Calculated properties

Within r2SCAN+rVV10, orthorhombic I4 Pb1 Tl2 (space group No. 65) is found to have a density of 5.77 g/cm³, an energy above competing phases of 43 meV/atom and a cohesive energy of 2.64 eV/atom.
CaCu3Zn2 (space group Cccm) was studied in r2SCAN, where its density equals 6.41 g/cm³, its energy above competing phases equals 0 meV/atom, its cohesive energy equals 2.98 eV/atom and its states at Fermi level equals 0.46 per eV per atom.
monoclinic Cs1 H1 Nb2 O6 (space group No. 9) was studied in r2SCAN, where its density equals 4.60 g/cm³, its energy above competing phases equals 8 meV/atom and its cohesive energy equals 5.86 eV/atom.
Within r2SCAN+rVV10, monoclinic Mo1 O4 Tl2 (space group No. 5) is found to have a density of 7.25 g/cm³, an energy above competing phases of -75 meV/atom and a cohesive energy of 4.84 eV/atom.
Within r2SCAN, orthorhombic As1 Ca1 Rh1 (space group No. 62) is found to have a density of 6.44 g/cm³, an energy above competing phases of 28 meV/atom, a cohesive energy of 4.44 eV/atom and a states at Fermi level of 0.44 per eV per atom.
Within r2SCAN, Nb2TcOs (space group Fm-3m) is found to have a density of 12.31 g/cm³, an energy above competing phases of 4 meV/atom, a cohesive energy of 7.15 eV/atom and a states at Fermi level of 0.71 per eV per atom.
Within r2SCAN+D4, trigonal Mo2 O8 Po1 (space group No. 164) is found to have a density of 5.50 g/cm³.
orthorhombic MoO3·H2O (space group No. 36) was studied in r2SCAN+D4, where its density equals 3.65 g/cm³ and its energy above competing phases equals 10 meV/atom. Measurements on H2MoO4 (phase not stated) find a density of 3.11 g/cm³.
monoclinic F1 O2 V1 (space group No. 9) was studied in r2SCAN, where its density equals 3.44 g/cm³, its energy above competing phases equals -5 meV/atom and its cohesive energy equals 5.45 eV/atom.
KOCN (space group Ima2) was studied in r2SCAN, where its density equals 2.11 g/cm³ and its cohesive energy equals 5.11 eV/atom.
Within r2SCAN+rVV10, orthorhombic B1 F1 Se1 (space group No. 38) is found to have a density of 3.14 g/cm³ and a cohesive energy of 4.64 eV/atom.
Within r2SCAN, hexagonal Mo1 Ni1 P1 (space group No. 189) is found to have a density of 8.47 g/cm³, an energy above competing phases of -43 meV/atom, a cohesive energy of 5.14 eV/atom and a states at Fermi level of 0.79 per eV per atom. When it is measured, the density is 8.26 g/cm³ (ordered Fe2P (C22) type, measured density).
monoclinic Ge2 S3 Se1 Sr2 (space group No. 4) was studied in r2SCAN, where its density equals 4.16 g/cm³, its energy above competing phases equals 32 meV/atom and its cohesive energy equals 4.22 eV/atom.
cubic Cl12 Sr1 Ta2 (space group No. 205) was studied in r2SCAN+rVV10, where its density equals 3.55 g/cm³, its energy above competing phases equals 46 meV/atom and its cohesive energy equals 4.16 eV/atom.
Within r2SCAN, Hf3CdB4 (space group P-6m2) is found to have a density of 11.15 g/cm³, an energy above competing phases of 23 meV/atom, a cohesive energy of 6.42 eV/atom and a states at Fermi level of 0.22 per eV per atom.
Within r2SCAN+rVV10, monoclinic O12 W3 Y2 (space group No. 15) is found to have a density of 6.80 g/cm³, an energy above competing phases of -12 meV/atom and a cohesive energy of 6.90 eV/atom. Experimentally, O12 W3 Y2 (Pbcn) has a density of 4.4 g/cm³.
Within r2SCAN, CsAu(IO3)4 (space group P1) is found to have a density of 5.27 g/cm³, an energy above competing phases of 10 meV/atom and a cohesive energy of 2.85 eV/atom.
orthorhombic C1 N4 Th2 (space group No. 64) was studied in r2SCAN, where its density equals 8.61 g/cm³, its energy above competing phases equals -230 meV/atom and its cohesive energy equals 6.98 eV/atom.
tetragonal Bi4 Hg3 Na2 Pb1 (space group No. 123) was studied in PBEsol, where its density equals 10.18 g/cm³ and its states at Fermi level equals 0.37 per eV per atom.
BaPt3P (space group P4mm) was studied in r2SCAN, where its density equals 12.82 g/cm³, its energy above competing phases equals 42 meV/atom, its cohesive energy equals 5.34 eV/atom and its states at Fermi level equals 0.56 per eV per atom.
rhombohedral Co1 F6 Li1 Na2 (space group No. 148) (no spin) was studied in r2SCAN+U, where its density equals 3.56 g/cm³.
Within r2SCAN, rhombohedral Ga2 O7 Sb2 Sr1 (space group No. 155) is found to have a density of 4.77 g/cm³, an energy above competing phases of 32 meV/atom and a cohesive energy of 4.72 eV/atom.
Within r2SCAN+rVV10, TiS2 (space group R-3m) is found to have a density of 3.11 g/cm³, an energy above competing phases of 10 meV/atom and a cohesive energy of 5.18 eV/atom. Experimentally, TiS2 (P-3m1) has a cohesive energy of 4.94 eV per atom (heats of formation). Experimentally, TiS2 (hexagonal, P-3m1) has a density of 3.22 g/cm³.
rhombohedral In1 S2 Ti1 (space group No. 166) was studied in r2SCAN+rVV10, where its density equals 4.50 g/cm³, its energy above competing phases equals 20 meV/atom, its cohesive energy equals 4.63 eV/atom and its states at Fermi level equals 0.52 per eV per atom.
tetragonal F4 Hg2 Sn1 (space group No. 87) was studied in r2SCAN+rVV10, where its density equals 7.78 g/cm³, its energy above competing phases equals 164 meV/atom and its cohesive energy equals 2.98 eV/atom.
monoclinic Bi1 Br3 (space group No. 14) was studied in r2SCAN+D4, where its density equals 5.70 g/cm³ and its energy above competing phases equals 25 meV/atom. When Bi1 Br3 (P21/c) is measured, the density is 5.7 g/cm³ (298 K).
Within r2SCAN+rVV10, LaSbTe (space group P4/nmm) is found to have a density of 6.89 g/cm³, an energy above competing phases of 13 meV/atom, a cohesive energy of 4.64 eV/atom and a states at Fermi level of 0.15 per eV per atom.
orthorhombic O1 Se3 Sn4 (space group No. 31) was studied in r2SCAN+rVV10, where its density equals 6.10 g/cm³, its energy above competing phases equals 83 meV/atom and its cohesive energy equals 3.74 eV/atom.
monoclinic B4 Li3 N5 (space group No. 8) was studied in r2SCAN+rVV10, where its density equals 2.11 g/cm³, its energy above competing phases equals 137 meV/atom and its cohesive energy equals 5.56 eV/atom.
Na5AuSb2 (space group R-3m) was studied in r2SCAN+rVV10, where its density equals 4.30 g/cm³, its energy above competing phases equals 11 meV/atom and its cohesive energy equals 2.41 eV/atom.
Within r2SCAN, Al1 N1 is found to have a density of 3.27 g/cm³, an energy above competing phases of -1623 meV/atom and a cohesive energy of 5.82 eV/atom. When it is measured, the density is 3.3 g/cm³ (ceramic, Al1 N1 > 97%) and the cohesive energy is 266 kcal/mol (atomization energy per formula unit).
tetragonal Cu4 Rb1 Se3 (space group No. 123) was studied in r2SCAN+rVV10, where its density equals 6.09 g/cm³, its cohesive energy equals 3.63 eV/atom and its states at Fermi level equals 0.37 per eV per atom.